Calculated properties

At the DFT-PBEsol level, the band of the O-H stretch of hydrogen-bonded OH bonded to Si (one mode per cell) at the reacting site after the step O-SiMe3* + AlMe2(OiPr) → O-AlMe(OiPr)* + SiMe4 (earlier: SiMe3(NMe2) binds at O-H and loses NMe2 as HNMe2) on α-cristobalite SiO2(101) with 4.9 single silanols per nm² (1.6 nm² cell) (remark: not checked against measurements; the product may have lower forms) shows an infrared intensity (per cell, field normal to the surface) of 560 km/mol.